DFT results

When CuPt2Co4(11-20) surface (space group R-3m, #166) (film 3.9 angstroms in thickness) is calculated with r²SCAN, the magnetic moment is 1.2 Bohr magnetons per atom.